First-principles data

SnGe2O6 in Ima2 | rigid-ion Morse (force field) (remark: doubtful: it relaxed to a cell whose proportions differ from the given one's by over 8%) | mean atomic volume 14.6 Å³/atom
L21 MnPd2In, (001) biaxial strain, ε = +1.5% | r²SCAN | mean atomic volume 16.3 Å³/atom
BaZnIn3 in I-4m2 | PBEsol | mean atomic volume 27.0 Å³/atom
MgRuIrGa in F-43m | r²SCAN+SOC | mean atomic volume 14.0 Å³/atom
Ga3P2Sb in Cm | r²SCAN | mean atomic volume 22.9 Å³/atom
zincblende BeS, (001) biaxial strain, ε = -1.5% | PET-OMat-S (machine-learned potential) | mean atomic volume 14.2 Å³/atom
Sr2SeTe in R3m | PET-OMAD-S (machine-learned potential) | mean atomic volume 33.1 Å³/atom
Lu3Ru2In in P4/mmm | HISS | mean atomic volume 20.5 Å³/atom